First-principles data

According to GGA-PBEsol, MnAlSn (#129) has a lowest zone-center optical phonon frequency (negative if imaginary) of 96.86 1/cm.

At the GGA-PBEsol level, MgHgSn2P4 (#82) shows a lowest zone-center optical phonon frequency (negative if imaginary) of 49.60 1/cm.

At the SevenNet-0 (machine-learned potential) level, PdCo3Ni3 (#160) shows a lowest zone-center optical phonon frequency (negative if imaginary) of 45.70 1/cm.

According to SevenNet-l3i5 (machine-learned potential), Rb2TiCl5 (#123) has a lowest zone-center optical phonon frequency (negative if imaginary) of 36.79 1/cm.

According to GGA-PBEsol, CsRbNaYCl6 (F-43m) (-2.4% biaxial strain in the (001) plane, other dimensions held) has a lowest zone-center optical phonon frequency (negative if imaginary) of -50.35 1/cm, a relative permittivity εr (electronic contribution, averaged over directions) of 2.873, a mean long-wavelength refractive index of 1.695 and a double refraction (ne − no) of -0.001.

At the MACE-MPA-0 (machine-learned potential) level, YV2Ru3 (#123) shows a lowest zone-center optical phonon frequency (negative if imaginary) of 72.64 1/cm.

At the r²SCAN+D3(BJ)-ATM level, Cu2InGaO4 (#187) shows a lowest zone-center optical phonon frequency (negative if imaginary) of 26.63 1/cm, a relative permittivity εr (electronic contribution, averaged over directions) of 5.231 and a mean long-wavelength refractive index of 2.287.

According to SevenNet-0 (machine-learned potential), Ag3SbO4 (#15) has a lowest zone-center optical phonon frequency (negative if imaginary) of 20.53 1/cm.

At the optB88-vdW level, TaPt (#51) shows a lowest zone-center optical phonon frequency (negative if imaginary) of 62.24 1/cm.

According to PET-MAD-S 1.6 (machine-learned potential), Na2ScBiSe2S2 (#10) has a lowest zone-center optical phonon frequency (negative if imaginary) of 53.35 1/cm.

At the PET-OMat-S (machine-learned potential) level, Hf3Ru4Ge4 (#71) shows a lowest zone-center optical phonon frequency (negative if imaginary) of 53.41 1/cm.

At the MACE-MPA-0 (machine-learned potential) level, Lu6TaO12 (R-3) shows a lowest zone-center optical phonon frequency (negative if imaginary) of 78.51 1/cm.

At the GGA-PBEsol level, Ni2Cu7 (#71) shows a lowest zone-center optical phonon frequency (negative if imaginary) of 58.12 1/cm.

According to PET-OMat-S (machine-learned potential), TiCu2Al (#194) has a lowest zone-center optical phonon frequency (negative if imaginary) of 106.5 1/cm.

At the GGA-PBEsol level, SrTiF6 (R-3m) shows a lowest zone-center optical phonon frequency (negative if imaginary) of -31.51 1/cm.

At the GGA-PBEsol level, Cs2ZnSi (#63) shows a lowest zone-center optical phonon frequency (negative if imaginary) of 33.60 1/cm.